Calculated properties

DFT-HSE06 predicts that a Cu-on-Ge substitution (Cu_Ge) in Ba2Ga3Al4Ge (P-4m2) (1-in-4 replacement) has a substitutional energy of 0.3 eV.
MS1 predicts that a Ni-on-Pt substitution (Ni_Pt) in Ta4Pt (I4/m) (1-in-5 replacement) (remark: doubtful: it includes the strain energy of another functional's geometry) has a substitutional energy of 1.6 eV.
PET-MAD-S 1.6 (machine-learned potential) predicts that a Be-on-Si substitution (Be_Si) in TaSi2 (P3212) (1-in-18 replacement) has a substitutional energy of 0.5 eV.
PET-OMat-S+D3(BJ) (machine-learned potential) predicts that a Ti-on-Zr substitution (Ti_Zr) (next to 1 S and 5 Se) in Hf2Zr2S3Se5 (Pm) (1-in-4 replacement) has a substitutional energy of 0.9 eV.
DFT-PBEsol gives a Sb-on-Se substitution (Sb_Se) (site 2 of 3) in WMo3Se3Te5 (P3m1) (1-in-9 replacement) (remark: doubtful: it includes the strain energy of another functional's geometry) a substitutional energy of 1.5 eV.
DFT-HSE06 predicts that a B-on-Sn substitution (B_Sn) in rock salt SnSe (1-in-16 replacement) (remark: doubtful) has a substitutional energy of 1.9 eV.
DFT-PBEsol predicts that a Si-on-N substitution (Si_N) (site 3 of 4) in Sr2NbN3 (C2/c) (1-in-12 replacement) has a substitutional energy of 3.5 eV.
DFT-HSE06 predicts that Ag substituting for Mo in Nb2TiMoC4 (I-4m2) (1 in 4) (remark: doubtful: it includes the strain energy of another functional's geometry) has a substitutional energy of 5.2 eV.